Calculated properties

formula  system  theory  remark  result
aqueous cleavage of the Si-C bond of Si(OH)3-CH2OH (a cluster model of a low-k film, as made or after a plasma) by HF  3 further explicit waters, etchant at 1 mol/L, associative path  ωB97M-V/C-PCM//B3LYP-D4  this method missed its lab check; the change with temperature is unreliable  log10 of the reaction rate per bond in 1/s from the Eyring equation at 80 °C with 1 M etchant -11.8
cleavage of the Si-N bond in Si(OH)3-NHSiH3 (a Si3N4 model cluster) by aqueous F⁻  no further explicit waters, etchant at 1 mol/L, associative path  LC-ωPBE-D3(BJ)/SMD//B3LYP-D4  this method missed its lab check; the change with temperature is unreliable; with so few waters the separated reactants lie too high, so the etchant seems too reactive; ωB97M-V's Si-N barriers are far below those from measured etch rates  log10 of the reaction rate per bond in 1/s from the Eyring equation at 80 °C with 1 M etchant 0.2
H2PO4⁻ attack on a Si(OSiH3)2(OH)-OSiH3 cluster representing SiO2 with Si–O bond rupture in aqueous medium  3 further explicit waters, etchant at 1 mol/L, associative path  r2SCAN-D4/SMD//B3LYP-D4  this method missed its lab check; the change with temperature is unreliable  log10 of the reaction rate per bond in 1/s from the Eyring equation at 80 °C with 1 M etchant 3.8; log10 of the reaction rate per bond in 1/s from the Eyring equation at 160 °C with 1 M etchant 3.4
aqueous-phase scission of the aluminum–oxygen bond in Al(OH)F(H2O)-OAl(OH)2(H2O) (a molecular model for Al2O3) by HF  3 further explicit waters, etchant at 1 mol/L, a path on which the metal first binds the new group  LC-ωPBE-D3(BJ)/SMD//B3LYP-D4  this method missed its lab check; the change with temperature is unreliable; the metal has fewer neighbors than in many solids, so may react far more easily than its film; the metal may hold too few waters; ωB97M-V's barriers on metals are below measured ones; forms with a further bridge, which can be much lower, were left out  log10 of the reaction rate per bond in 1/s from the Eyring equation at 80 °C with 1 M etchant 4.2